DFT results

r2SCAN+U gives Fe(SeO<sub>3</sub>)F (P2<sub>1</sub>/c) a shear modulus of 36.3 GPa, a Young's modulus of 93.0 GPa, a Poisson ratio of 0.28, a density of 4.32 g/cm³, a hydrostatic bulk modulus of 63.9 GPa and a universal anisotropy index of 0.79.